We ran hybrid DFT (HSE06) on the (110) surface plane of RhNi4 (space group I4/mmm) (t_film = 7.2 Å) and found that its calculated bandgap energy is 0.00 eV.

We ran hybrid DFT (HSE06) on neutral Au on the Ge site (AuGe) in CaAu2GaGe (space group P4/nmm) (cell size N_atoms = 30) and found that its average DOS within approximately ±0.4 eV of the Fermi level is 0.349 states/eV per atom.

When SrNiSnSi (space group Pm) is calculated with SOGGA11 (remark: doubtful: it includes the strain energy of another functional's geometry), the excess enthalpy over a mechanical mixture of Cmcm SrNiSi2 and Cmcm SrNiSn2 is 48.45 meV per atom.

When O substituting for F (2-fold site) in Rb2TiF5 (space group P4/mmm) (1 in 20) is calculated with DFT-PBEsol, the average DOS within approximately ±0.4 eV of the Fermi level is 0.299 states/eV per atom, the spin polarisation near the Fermi level is 94.00 %, the total spin moment per cell is 3 Bohr magnetons and the highest spin moment of any atom is 0.669 Bohr magnetons.